| Crystal | System | Theory | Remark | Result |
|---|---|---|---|---|
| the aqueous cleavage of the Si-N bond of Si(NH2)(OH)2-NHSiH3 (a cluster model of silicon nitride) by HF2⁻ | 3 further explicit waters, etchant at 1 mol/L, associative path | ωB97M-V/C-PCM//B3LYP-D4 | this method missed its lab check; the change with temperature is unreliable; probably overstates the barrier, as another protonated group would leave first; ωB97M-V's Si-N barriers are far below those from measured etch rates | log10 of the Eyring rate per bond in s⁻¹ (80 °C, 1 mol/L of etchant) 3.9 |
| aqueous cleavage of the Si-O bond of Si(CH=CH2)(OH)2-OSiH3 (a cluster model of a low-k film or a silane's monolayer) by acid hydrolysis with H3O⁺ | extra explicit waters: 3, etchant: 1 M, mechanism: associative | r²SCAN-D4/SMD//B3LYP-D4 | this method missed its lab check; the change with temperature is unreliable; a structure keeps a stray imaginary mode; probably too high, as the hydronium must stay beside the bond | log10 of the Eyring rate per bond in s⁻¹ (80 °C, 1 mol/L of etchant) -1.0; log10 of the Eyring rate per bond in s⁻¹ (160 °C, 1 mol/L of etchant) -0.3 |
| the aqueous cleavage of the Si-N bond of Si(NH2)2(OH)-NHSiH3 (a cluster model of silicon nitride) by H3PO4 with H3O⁺ | 3 further explicit waters, etchant at 1 mol/L, its parts already together, associative path | r²SCAN-D4/SMD//B3LYP-D4 | this method missed its lab check; the change with temperature is unreliable; probably overstates the barrier, as another protonated group would leave first; ωB97M-V's Si-N barriers are far below those from measured etch rates | log10 of the Eyring rate per bond in s⁻¹ (80 °C, 1 mol/L of preassociated etchant) 5.7; log10 of the Eyring rate per bond in s⁻¹ (160 °C, 1 mol/L of preassociated etchant) 7.3 |
| breaking of the Ge-S bond in a cluster model of GeS2, GeH2(OH)-SGeH3, on reaction with HCl in the aqueous phase | explicit solvation by 3 extra waters, 1 molar etchant in preassociated form, direct channel, not via an adduct | ωB97M-V/C-PCM//B3LYP-D4 | this method missed its lab check; the change with temperature is unreliable | log10 of the Eyring rate per bond in s⁻¹ (80 °C, 1 mol/L of preassociated etchant) 2.5 |
| the aqueous cleavage of the Si-Si bond of Si(OH)3-SiH3 (a cluster model of silicon) by water (helped by HF) | 3 further explicit waters, etchant at 1 mol/L, associative path | PBE0-D3(BJ)/SMD//B3LYP-D4 | this method missed its lab check; the change with temperature is unreliable | log10 of the Eyring rate per bond in s⁻¹ (80 °C, 1 mol/L of etchant) -3.9 |
| aqueous oxidation of the Si-Si bond of Si(OSiH3)2(SiH3)-SiH3 (a cluster model of silicon under its native oxide) by peracetic acid | 3 extra explicit H2O, [etchant] = 1 M, multistep oxidation pathway | r²SCAN-D4/SMD//B3LYP-D4 | this method missed its lab check; the change with temperature is unreliable | log10 of the Eyring rate per bond in s⁻¹ (80 °C, 1 mol/L of etchant) 1.6 |
| wet-etch step in which OH⁻(aq) cleaves the Zn-O bond of Zn(OH)(H2O)2-OSn(OH)3 (a cluster standing in for IGZO, ITO or another oxide of In, Ga, Zn or Sn) | 3 additional explicit water molecules, 1 M etchant, hydrolysis | r²SCAN-D4/SMD//B3LYP-D4 | this method missed its lab check; the change with temperature is unreliable; the metal has fewer neighbors than in many solids, so may react far more easily than its film; the metal may hold too few waters; ωB97M-V's barriers on metals are below measured ones; forms with a further bridge, which can be much lower, were left out | log10 of the Eyring rate per bond in s⁻¹ (80 °C, 1 mol/L of etchant) 4.1 |
| the aqueous cleavage of the Si-Si bond of Si(OSiH3)(SiH3)2-SiH3 (a cluster model of silicon under its native oxide) by water | 3 further explicit waters, in pure water, associative path | LC-ωPBE-D3(BJ)/SMD//B3LYP-D4 | this method missed its lab check; the change with temperature is unreliable; a lower path may exist | log10 of the Eyring rate per bond in s⁻¹ (80 °C, in pure water) -6.3; log10 of the Eyring rate per bond in s⁻¹ (160 °C, in pure water) -4.3 |
| the aqueous cleavage of the Si-O bond of Si(OCH3)2(CH2CH2CH3)-OCH3 by OH⁻ | 3 further explicit waters, etchant at 1 mol/L, associative path | LC-ωPBE-D3(BJ)/SMD//B3LYP-D4 | this method missed its lab check; the change with temperature is unreliable | log10 of the Eyring rate per bond in s⁻¹ (80 °C, 1 mol/L of etchant) -1.9 |
| the aqueous cleavage of the Ga-O bond of Ga(OH)F(H2O)-OGa(OH)2(H2O) (a cluster model of Ga2O3) by OH⁻ | 3 further explicit waters, etchant at 1 mol/L, hydrolysis | PBE0-D3(BJ)/SMD//B3LYP-D4 | this method missed its lab check; the change with temperature is unreliable; the metal has fewer neighbors than in many solids, so may react far more easily than its film; the metal may hold too few waters; ωB97M-V's barriers on metals are below measured ones; forms with a further bridge, which can be much lower, were left out | log10 of the Eyring rate per bond in s⁻¹ (80 °C, 1 mol/L of etchant) 9.0 |
| aqueous cleavage of the Si-O bond of Si(CH=CH2)(OH)2-OSiH3 (a cluster model of a low-k film or a silane's monolayer) by HF | extra explicit waters: 3, etchant: 1 M, mechanism: associative | r²SCAN-D4/SMD//B3LYP-D4 | this method missed its lab check; the change with temperature is unreliable | log10 of the Eyring rate per bond in s⁻¹ (80 °C, 1 mol/L of etchant) 4.9 |
| aqueous cleavage of the Si-H bond of Si(SiH3)(CH3)(OH)-H (a cluster model of silicon with carbon) by HF | extra explicit waters: 3, etchant: 1 M, mechanism: associative | LC-ωPBE-D3(BJ)/SMD//B3LYP-D4 | this method missed its lab check; the change with temperature is unreliable | log10 of the Eyring rate per bond in s⁻¹ (80 °C, 1 mol/L of etchant) 0.5 |